formula, symmetry, case, method, remark, result
non-crystalline In–Ga–Zn oxide with [In]:[Ga]:[Zn] = 1:4:1, -, "Ga atom (neighbours O at 1.88, 1.89, 2.02 and 2.06 Å; H at 1.66 Å; nearest metal Zn at 3.04 Å; 1.66 Å from the defect) at interstitial H (charge -1; as H on metal; nearest metals Ga at 1.7 Å, Ga at 1.8 Å, Ga at 2.6 Å, Zn at 2.7 Å and In at 3.1 Å)", r2SCAN ΔSCF, "not checked against measurements; a learned potential made the glass; usually not the lowest form at this charge; without the cell's charged background, about 0.2 eV higher per unit of positive charge", core-level Ga 2p binding-energy shift (relative to its element's mean in the defect-free film) -0.04 eV
amorphous In-Ga-O with In:Ga = 2:1, -, "Ga atom (neighbours O at 1.91, 1.91, 1.91 and 2.12 Å; H at 1.67 Å; nearest metal In at 3.13 Å; 1.67 Å from the defect) at an O vacancy holding two H (charge 0; as two H on metals; the missing O was bonded to 1 In and 2 Ga; nearest metals Ga at 1.9 Å, Ga at 2.0 Å, In at 2.5 Å, In at 3.1 Å and In at 3.3 Å)", HSE06 ΔSCF on r2SCAN geometries, not checked against measurements; a learned potential made the glass, core-level Ga 2p binding-energy shift (relative to its element's mean in the defect-free film) -0.10 eV
amorphous Al2O3 on amorphous In3GaZn2O8, -, Ga atom (bonded to 1 N at 1.91 Å and 4 O at 1.93 to 2.11 Å; bonded to the added N; 0.9 Å into the amorphous In3GaZn2O8 from the interface) at an O vacancy with added N (charge -1; 0.1 Å into the amorphous In3GaZn2O8 from the interface) in a stack, HSE06 ΔSCF, atoms' shifts narrowly missed their lab check; one small model of the interface, core-level Ga 2p binding-energy shift (relative to the same atom without the defect) -0.57 eV
wurtzite gallium mononitride, P6_3mc, "arsenic-cadmium pair (AsN–CdGa), charge +1, atom: Ga with 3 N at 1.91 to 1.95 Å and 1 As at 2.30 Å, 2.3 Å from the defect", HSE06 ΔSCF on r2SCAN geometries, "such values missed their lab check, which had only other elements", core-level Ga 2p binding-energy shift (relative to the perfect crystal) 0.54 eV
Al2SiO5-on-GaN heterostructure with (0001) substrate orientation, -, Ga atom (bonded to 3 N at 1.91 to 1.93 Å and 1 S at 2.23 Å; bonded to the added S; 1.7 Å into the GaN from the interface at the N face (000-1) of GaN) at an N dangling bond (backed by three Ga) with S in place of the N (charge +1; spin moment 1 μB; 0.6 Å into the GaN from the interface at the N face (000-1) of GaN) in a stack, r2SCAN ΔSCF on HSE06 geometries, atoms' shifts narrowly missed their lab check; one small model of the interface; the mean of any spin-split line; its carriers may lie in a trap of the stack's own, core-level Ga 2p binding-energy shift (relative to the same atom without the defect) 0.48 eV
wurtzite aluminium nitride, P6_3mc, "gallium-silicon pair (GaAl–SiAl), charge +1, atom: Ga with 4 N at 1.93 to 2.00 Å, part of the defect", r2SCAN ΔSCF, "such values missed their lab check, which had only other elements", core-level Ga 2p binding-energy shift (relative to Ga on Al's site at charge 0) 0.60 eV; initial-state part of the Ga 2p shift (relative to Ga on Al's site at charge 0) 0.61 eV; final-state (screening) part of the Ga 2p shift (relative to Ga on Al's site at charge 0) -0.01 eV
zinc blende gallium(III) antimonide, -, "vacancy-vacancy pair (VGa–VSb), charge -2, atom: Ga with 3 Sb at 2.61 to 2.62 Å, 3.2 Å from the defect", PBEsol ΔSCF on r2SCAN geometries, "such values missed their lab check, which had only other elements; one k-point can split like atoms by about 0.3 eV; less sure, as charge may have moved towards the hole", core-level Ga 2p binding-energy shift (relative to the perfect crystal) 0.09 eV
non-crystalline In–Ga–Zn oxide with [In]:[Ga]:[Zn] = 3:2:1, -, "Ga atom (with a share of the trapped electrons; neighbours O at 1.85, 1.88 and 1.98 Å; nearest metal In at 2.88 Å; 1.82 Å from the defect) at an O vacancy (charge 0; the missing O was bonded to 1 In and 2 Ga; nearest metals In at 1.7 Å, Ga at 1.8 Å, Ga at 2.6 Å, Ga at 3.1 Å and In at 3.8 Å)", LAK ΔSCF on r2SCAN geometries, not checked against measurements; a learned potential made the glass, core-level Ga 2p binding-energy shift (relative to its element's mean in the defect-free film) -0.49 eV
amorphous In-Ga-O with In:Ga = 1:1, -, "Ga atom (with a share of the trapped electrons; neighbours O at 1.89, 1.91 and 1.93 Å; nearest metal Ga at 2.58 Å; 1.56 Å from the defect) at an O vacancy holding one H (charge -1; as H on metal; the missing O was bonded to 1 In and 2 Ga; nearest metals Ga at 1.6 Å, Ga at 1.6 Å, In at 2.3 Å, In at 3.4 Å and Ga at 3.6 Å)", HSE06 ΔSCF on r2SCAN geometries, "not checked against measurements; a learned potential made the glass; metals trap two of the electrons, and in HSE06 such forms are almost never as stable as charge +1; without the cell's charged background, about 0.2 eV higher per unit of positive charge", core-level Ga 2p binding-energy shift (relative to its element's mean in the defect-free film) -0.26 eV
amorphous Ga2O3, -, "Ga atom (neighbours O at 1.87, 2.00, 2.05 and 2.06 Å; H at 1.52 Å; nearest metal Ga at 3.03 Å; 1.52 Å from the defect) at an O vacancy with one H 2.5 Å away (charge -1; as H on metal; the missing O was bonded to 3 Ga; the metals nearest to the vacant site are Ga at 1.1 Å, Ga at 1.6 Å, Ga at 2.5 Å, Ga at 3.1 Å and Ga at 3.4 Å)", r2SCAN ΔSCF, "not checked against measurements; a learned potential made the glass; metals trap two of the electrons; without the cell's charged background, about 0.2 eV higher per unit of positive charge", core-level Ga 2p binding-energy shift (relative to its element's mean in the defect-free film) -0.51 eV
amorphous In-Ga-O with In:Ga = 1:2, -, "Ga atom (with a share of the trapped electrons; neighbours O at 1.87, 1.89 and 1.91 Å; nearest metal In at 2.67 Å; 1.78 Å from the defect) at an O vacancy (charge 0; the missing O was bonded to 1 In and 2 Ga; nearest metals In at 1.7 Å, Ga at 1.8 Å, Ga at 2.8 Å, Ga at 3.1 Å and In at 3.3 Å)", LAK ΔSCF on r2SCAN geometries, not checked against measurements; a learned potential made the glass; includes a lasting rearrangement of the glass, core-level Ga 2p binding-energy shift (relative to its element's mean in the defect-free film) -0.45 eV
all-amorphous Al2O3-on-InGaZnO4 stack, -, Ga atom (bonded to 3 O at 1.77 to 1.80 Å and 1 S at 2.28 Å; bonded to the added S; 1.0 Å into the amorphous InGaZnO4 from the interface) at an O vacancy with added S (charge +2; 1.6 Å into the amorphous InGaZnO4 from the interface) in a stack, r2SCAN ΔSCF on HSE06 geometries, atoms' shifts narrowly missed their lab check; one small model of the interface, core-level Ga 2p binding-energy shift (relative to the same atom without the defect) 0.93 eV
amorphous Ga-Zn-O with Ga:Zn = 1:5, -, "Ga atom (neighbours O at 1.84, 1.85 and 1.87 Å; H at 1.62 Å; nearest metal Zn at 2.95 Å; 1.62 Å from the defect) at an O vacancy holding two H (charge 0; as two H on metals; the missing O was bonded to 2 Ga and 1 Zn; nearest metals Ga at 1.8 Å, Zn at 2.0 Å, Ga at 2.8 Å, Zn at 3.2 Å and Zn at 3.3 Å)", HSE06 ΔSCF on r2SCAN geometries, not checked against measurements; a learned potential made the glass; includes a lasting rearrangement of the glass, core-level Ga 2p binding-energy shift (relative to its element's mean in the defect-free film) 0.45 eV
amorphous In-Ga oxide (In:Ga = 1:5), -, "Ga atom (neighbours O at 1.81, 1.82, 1.89 and 1.93 Å; nearest metal Ga at 2.79 Å; 2.06 Å from the defect) at an O vacancy (charge +2; the missing O was bonded to 3 Ga; nearest metals Ga at 1.7 Å, Ga at 2.1 Å, Ga at 2.2 Å, Ga at 2.5 Å and Ga at 3.3 Å)", HSE06 ΔSCF on r2SCAN geometries, "not checked against measurements; a learned potential made the glass; without the cell's charged background, about 0.2 eV higher per unit of positive charge", core-level Ga 2p binding-energy shift (relative to its element's mean in the defect-free film) 0.54 eV
all-amorphous SiO2-on-InGaZnO4 stack, -, Ga atom (bonded to 3 O at 1.86 to 1.91 Å and 1 N at 1.87 Å; bonded to the added N; 2.6 Å into the amorphous InGaZnO4 from the interface) at an O vacancy with added N (charge -1; 1.3 Å into the amorphous InGaZnO4 from the interface) in a stack, PBEsol ΔSCF on HSE06 geometries, atoms' shifts narrowly missed their lab check; one small model of the interface, core-level Ga 2p binding-energy shift (relative to the mean line inside the amorphous InGaZnO4 without the defect) -0.71 eV; initial-state part of the Ga 2p shift (relative to the mean line inside the amorphous InGaZnO4 without the defect) -0.54 eV; final-state (screening) part of the Ga 2p shift (relative to the mean line inside the amorphous InGaZnO4 without the defect) -0.17 eV
amorphous In-Ga-O with In:Ga = 3:1, -, "Ga atom (neighbours O at 1.82, 1.83, 1.88 and 1.94 Å; nearest metal In at 3.03 Å), quenched structure 8, no defects", HSE06 ΔSCF on r2SCAN geometries, not checked against measurements; a learned potential made the glass, core-level Ga 2p binding-energy shift (relative to its element's mean in the defect-free film) 0.21 eV
zinc-blende GaP, F-43m, "Mg on Ga's site next to Te on P's site, charge 0, atom: Ga with 3 P at 2.33 to 2.34 Å and 1 Te at 2.61 Å, 2.6 Å from the defect", r2SCAN ΔSCF, "such values missed their lab check, which had only other elements; one k-point can split like atoms by about 0.3 eV", core-level Ga 2p binding-energy shift (relative to the perfect crystal) 0.24 eV; initial-state part of the Ga 2p shift (relative to the perfect crystal) 0.26 eV; final-state (screening) part of the Ga 2p shift (relative to the perfect crystal) -0.02 eV
non-crystalline In–Ga–Zn oxide with [In]:[Ga]:[Zn] = 5:1:6, -, metal with a share of the trapped electrons at an O vacancy (charge 0), LAK ΔSCF on r2SCAN geometries, not checked against measurements; a learned potential made the glass; some sites may ionize in a larger cell; some sites include a lasting rearrangement of the glass, "core-level Ga 2p binding-energy shift (relative to its element's mean in the defect-free film, mean over 7 sites where that is Ga) -0.48 eV; core-level Ga 2p binding-energy shift (relative to its element's mean in the defect-free film, lowest of 7 sites where that is Ga) -0.97 eV; core-level Ga 2p binding-energy shift (relative to its element's mean in the defect-free film, highest of 7 sites where that is Ga) 0.02 eV; scatter (1σ) of the core-level Ga 2p binding-energy shift (over 7 sites where that is Ga) 0.30 eV; core-level In 3d binding-energy shift (relative to its element's mean in the defect-free film, mean over 26 sites where that is In) -0.32 eV; core-level In 3d binding-energy shift (relative to its element's mean in the defect-free film, lowest of 26 sites where that is In) -0.79 eV"
amorphous In-Ga-Zn oxide (In:Ga:Zn = 2:1:3), -, nearest metal to an H on metal at an O vacancy holding one H (charge -1; with two electrons trapped on metals), LAK ΔSCF on r2SCAN geometries, "not checked against measurements; a learned potential made the glass; without the cell's charged background, about 0.2 eV higher per unit of positive charge; most sites may ionize in a larger cell; some sites aren't minima in HSE06; some sites include a lasting rearrangement of the glass; most sites are probably less stable than at charge +1", "core-level Ga 2p binding-energy shift (relative to its element's mean in the defect-free film, mean over 4 sites where that is Ga) -0.05 eV; core-level Ga 2p binding-energy shift (relative to its element's mean in the defect-free film, lowest of 4 sites where that is Ga) -0.24 eV; core-level Ga 2p binding-energy shift (relative to its element's mean in the defect-free film, highest of 4 sites where that is Ga) 0.13 eV; core-level In 3d binding-energy shift (relative to its element's mean in the defect-free film, mean over 8 sites where that is In) -0.16 eV; core-level In 3d binding-energy shift (relative to its element's mean in the defect-free film, lowest of 8 sites where that is In) -0.93 eV; core-level In 3d binding-energy shift (relative to its element's mean in the defect-free film, highest of 8 sites where that is In) 0.39 eV"
amorphous Ga-Zn-O with Ga:Zn = 5:1, -, "Ga atom (with a share of the trapped electrons; neighbours O at 1.90, 1.90 and 2.05 Å; nearest metal Ga at 2.55 Å; 1.69 Å from the defect) at an O vacancy (charge 0; the missing O was bonded to 3 Ga; nearest metals Ga at 1.5 Å, Ga at 1.7 Å, Ga at 2.9 Å, Ga at 3.0 Å and Zn at 3.5 Å)", LAK ΔSCF on r2SCAN geometries, not checked against measurements; a learned potential made the glass, core-level Ga 2p binding-energy shift (relative to its element's mean in the defect-free film) -0.52 eV
CuAu-I ordered InGaAs2, P-4m2, "Ir on Ga's site, In and Ga in alternate (001) planes (the real alloy is mostly random), charge +2, atom: Ga with 4 As at 2.46 to 2.56 Å, 4.2 Å from the defect", PBEsol ΔSCF on r2SCAN geometries, "such values missed their lab check, which had only other elements; one k-point can split like atoms by about 0.3 eV; less sure, as charge may have moved towards the hole", core-level Ga 2p binding-energy shift (relative to the perfect crystal) 0.26 eV
all-amorphous HfO2-on-InGa3Zn2O8 stack, -, Ga atom (bonded to 2 O at 1.83 to 1.85 Å and 2 N at 1.87 to 1.99 Å; bonded to the added N; 1.0 Å into the amorphous InGa3Zn2O8 from the interface) at an O vacancy with 2 N in place of 2 O beside it (charge 0; 0.2 Å into the amorphous InGa3Zn2O8 from the interface) in a stack, PBEsol ΔSCF on HSE06 geometries, atoms' shifts narrowly missed their lab check; one small model of the interface; includes a wider rearrangement of the stack; atoms move off their sites, core-level Ga 2p binding-energy shift (relative to the mean line inside the amorphous InGa3Zn2O8 without the defect) -0.98 eV; initial-state part of the Ga 2p shift (relative to the mean line inside the amorphous InGa3Zn2O8 without the defect) -0.54 eV; final-state (screening) part of the Ga 2p shift (relative to the mean line inside the amorphous InGa3Zn2O8 without the defect) -0.44 eV
amorphous Ga-Zn oxide (Ga:Zn = 1:2), -, "Ga atom (neighbours O at 1.85, 1.86 and 1.93 Å; H at 1.57 Å; nearest metal Zn at 3.02 Å; 1.57 Å from the defect) at an O vacancy holding two H (charge 0; as two H on metals; the missing O was bonded to 1 Ga and 3 Zn; nearest metals Ga at 1.7 Å, Zn at 2.2 Å, Zn at 2.4 Å, Zn at 2.5 Å and Zn at 3.3 Å)", r2SCAN ΔSCF, not checked against measurements; a learned potential made the glass; includes a lasting rearrangement of the glass, core-level Ga 2p binding-energy shift (relative to its element's mean in the defect-free film) 0.05 eV
amorphous In-Ga-Zn oxide (In:Ga:Zn = 1:2:1), -, "Ga atom (neighbours O at 1.82, 1.82, 1.85 and 1.86 Å; nearest metal Zn at 2.89 Å), defect-free, quenched sample 8", r2SCAN ΔSCF, not checked against measurements; a learned potential made the glass, core-level Ga 2p binding-energy shift (relative to its element's mean in the defect-free film) -0.22 eV
wurtzite zinc monoxide, -, "copper-gallium pair (CuZn–GaZn), charge 0, atom: Ga with 4 O at 1.83 to 1.89 Å, part of the defect", r2SCAN ΔSCF, "such values missed their lab check, which had only other elements", core-level Ga 2p binding-energy shift (relative to Ga on Zn's site at charge +1) -0.60 eV; initial-state part of the Ga 2p shift (relative to Ga on Zn's site at charge +1) -0.57 eV; final-state (screening) part of the Ga 2p shift (relative to Ga on Zn's site at charge +1) -0.03 eV
amorphous Ga-Zn-O with Ga:Zn = 1:1, -, "Ga atom (with a share of the trapped electrons; neighbours O at 1.93, 1.93 and 1.96 Å; nearest metal Zn at 2.38 Å; 4.32 Å from the defect) at interstitial H (charge -1; as a hydroxyl; nearest metals Ga at 2.3 Å, Zn at 2.4 Å, Zn at 2.6 Å, Zn at 2.7 Å and Zn at 2.9 Å)", HSE06 ΔSCF on r2SCAN geometries, "not checked against measurements; a learned potential made the glass; metals trap two of the electrons; without the cell's charged background, about 0.2 eV higher per unit of positive charge", core-level Ga 2p binding-energy shift (relative to its element's mean in the defect-free film) -0.57 eV
amorphous Ga-Zn-O with Ga:Zn = 2:1, -, "Ga atom (neighbours O at 1.83, 1.86 and 1.90 Å; H at 1.58 Å; nearest metal Ga at 3.10 Å; 1.58 Å from the defect) at an O vacancy holding two H (charge +2; as one H on metal and a hydroxyl; the missing O was bonded to 2 Ga and 2 Zn; nearest metals Ga at 1.7 Å, Ga at 2.3 Å, Zn at 2.4 Å, Zn at 2.5 Å and Ga at 3.5 Å)", HSE06 ΔSCF on r2SCAN geometries, "not checked against measurements; a learned potential made the glass; without the cell's charged background, about 0.2 eV higher per unit of positive charge", core-level Ga 2p binding-energy shift (relative to its element's mean in the defect-free film) 0.18 eV
Al2O3-on-GaN heterostructure with (0001) substrate orientation, -, Ga atom (bonded to 1 H at 1.65 Å and 3 N at 1.93 to 1.95 Å; bonded to the added H; 0.9 Å into the GaN from the interface at the Ga face (0001) of GaN) at an O vacancy with added H (charge +1; 0.7 Å into the amorphous Al2O3 from the interface at the Ga face (0001) of GaN) in a stack, r2SCAN ΔSCF on HSE06 geometries, atoms' shifts narrowly missed their lab check; one small model of the interface; the glass has partly ordered, core-level Ga 2p binding-energy shift (relative to the same atom without the defect) 0.42 eV
amorphous HfO2 on amorphous InGaZn4O7, -, Ga atom (bonded to 4 O at 1.85 to 1.87 Å; 3.8 Å from the defect's centre; 1.8 Å into the amorphous InGaZn4O7 from the interface) at an O vacancy with added 2 H (charge +4; 2.0 Å into the amorphous InGaZn4O7 from the interface) in a stack, r2SCAN ΔSCF on HSE06 geometries, atoms' shifts narrowly missed their lab check; one small model of the interface; includes a wider rearrangement of the stack; the passivant doesn't stay bonded at the defect, core-level Ga 2p binding-energy shift (relative to the mean line inside the amorphous InGaZn4O7 without the defect) 0.56 eV
SiO2 on polar GaN surfaces, -, Ga atom (bonded to 3 N at 1.86 to 1.91 Å; 1.3 Å from the defect's centre; 1.0 Å into the GaN from the interface at the Ga face (0001) of GaN) at a Ga dangling bond (backed by three N) with added Cl (charge +2; 0.1 Å into the amorphous SiO2 from the interface at the Ga face (0001) of GaN) in a stack, PBEsol ΔSCF on HSE06 geometries, atoms' shifts narrowly missed their lab check; one small model of the interface; the passivant doesn't stay bonded at the defect; the defect has rebonded away from its first site, core-level Ga 2p binding-energy shift (relative to the mean line inside the GaN without the defect) 1.57 eV; initial-state part of the Ga 2p shift (relative to the mean line inside the GaN without the defect) 1.57 eV; final-state (screening) part of the Ga 2p shift (relative to the mean line inside the GaN without the defect) 0.00 eV
pseudomorphic Al0.25Ga0.75N on GaN(0001), -, Ga atom (bonded to 3 N at 1.90 Å; 2.1 Å from the defect's centre; 0.9 Å into the GaN from the interface at the Ga face (0001) of GaN) at an N vacancy with added H (charge +2; 1.4 Å into the GaN from the interface at the Ga face (0001) of GaN) in a stack, r2SCAN ΔSCF on HSE06 geometries, atoms' shifts narrowly missed their lab check; one small model of the interface; the alloy is an ordered stand-in; the passivant doesn't stay bonded at the defect, core-level Ga 2p binding-energy shift (relative to the same atom without the defect) 1.31 eV
non-crystalline In–Ga–Zn oxide with [In]:[Ga]:[Zn] = 4:2:3, -, "Ga atom (with a share of the trapped electrons; neighbours O at 1.90, 1.93 and 2.04 Å; nearest metal Zn at 2.60 Å; 1.69 Å from the defect) at an O vacancy (charge 0; the missing O was bonded to 1 In, 1 Ga and 1 Zn; nearest metals Ga at 1.7 Å, Zn at 1.9 Å, In at 2.4 Å, Zn at 3.0 Å and Zn at 3.5 Å)", r2SCAN ΔSCF, not checked against measurements; a learned potential made the glass, core-level Ga 2p binding-energy shift (relative to its element's mean in the defect-free film) -0.73 eV